Computed values

Q: What does PBEsol+DMFT at 600 K, paramagnetic give for CaFeO2 (R-3m, No. 166)?
A: The largest unscreened (instantaneous) local moment along one axis within DMFT is 3.89 Bohr magnetons, the DMFT long-time local moment along one axis in the paramagnetic state, maximum over sites is 3.87 Bohr magnetons and the PM-phase electronic gap within DMFT is 3.4 eV.